DFT results

[r²SCAN] cubic inverse Heusler GaRhMn2, (111) surface, terminated by Mn over Ga: electron work function = 3.3 eV
[r²SCAN] In4Mg7Ba3 (C2/m), (001) surface, terminated by half a layer of Mg over Mg and Mg: tensile surface stress τ averaged over in-plane directions = 0.5 N/m
[r²SCAN with HSE06 band edges] Mg2Ge3O8 (C2/m), O_i, under the most favorable growth conditions for the defect: formation energy for EF in the middle of the band gap = 3.25 eV
[r²SCAN] alpha-Al2O3 (R-3c), (Si_Al + Ti_Al) complex (remark: some electrons of Si_Al(-3) may be the host's own): pairing energy (Si_Al^{-3} + Ti_Al^{-1} ⇌ (Si_Al-Ti_Al)^{-4}, energy cost of separating the pair) = 0.10 eV
[HSE06] Al3DyCl12 (P3112), (10-10) surface, terminated by 2 Cl over 2 Cl (out of DyCl2), 2 Al, 2 Cl, 2 Cl, 2 Cl and Dy2Cl6, from the bulk band edges (remark: 4f levels left out): electron affinity = 3.6 eV
[r²SCAN with HSE06 band edges] ferroelectric TaLiO3, Gd_Li (remark: further charges may be stable): number of unpaired spins in the +2 charge state (4f electrons not counted) = 0.00, number of unpaired spins in the +1 charge state (4f electrons not counted) = 1
[r²SCAN] Cu3Ti-type SnCu3, (001) surface, terminated by Sn over Cu: outward displacement of the outermost Sn atoms relative to the slab centre = 0.10 Å
[r²SCAN] FeN (F-43m), (331) surface, ending in half a plane of Fe over half a plane of N and Fe: electron work function = 4.2 eV